r2SCAN+rVV10 predicts that a surface Ru atom (bonded to 9 Ru, and to I of the adsorbate; level with the adsorbate-free surface's top heavy atom; one of 11 alike) beside reacted SiI4 (split into Si (on Ru) and 4 × I (on Ru)) on bare Ru(0001) (coverage 0.99 per nm²) (remark: other products may be lower) has a shortest Ru–Ru bond length of 2.57 angstrom, a longest Ru–Ru bond length of 2.74 angstrom and a bond length between surface Ru and adsorbate I of 2.76 angstrom.